Computed values

1. ordered Hf0.5Zr0.25Ti0.25Si (Pm), -1.5% axial strain in the [100] direction: BLYP DOS within ~0.2 eV of EF 0.262 states/eV per atom
2. Gd4PtHg2Ga (Pmmm), -2.25% axial strain in the [010] direction: r2SCAN+SOC DOS within ~0.2 eV of EF 0.705 states/eV per atom, largest single-site spin moment (m_max) 6.873 μ_B, maximum absolute local orbital moment 0.031 μ_B
3. MgIn (C2/m): DFT-HSE06 DOS within ~0.2 eV of EF 0.343 states/eV per atom
4. TiCo (Pm-3m): DFT-HSE06 DOS within ~0.2 eV of EF 0.295 states/eV per atom, spin polarisation near the Fermi level 60.50 %, largest single-site spin moment (m_max) 1.606 μ_B
5. Ti2IrAl3 (Cmmm): vdW-DF-C09 DOS within ~0.2 eV of EF 0.662 states/eV per atom
6. RhPdNi2Sn2 (P4mm): DFT-HSE06 DOS within ~0.2 eV of EF 0.295 states/eV per atom
7. AuAl (P2_1/m), +1.5% strain along the [001] axis, no transverse cell relaxation: HISS DOS within ~0.2 eV of EF 0.193 states/eV per atom
8. YAl2Ga6 (P6/mmm): rSCAN (remark: doubtful: the k-mesh, or the interpolation on it, may be too coarse) DOS within ~0.2 eV of EF 0.319 states/eV per atom